Simulation summary

At the DFT-r2SCAN level, rhombohedral TaNb3VN5 [#160] (at 6 GPa) shows a DOS near EF (about ±0.2 eV) of 0.518 states/eV per atom.